First-principles data

compound	symmetry	method	remark	energy of mixing ΔE_mix (reference states: ThTl2F6 and ThIn2F6, both in space group P-62m) [meV atom⁻¹]
ThTlInF6	#174	SCAN+rVV10	doubtful: the cell and its end members may not have kept one structure	-0.384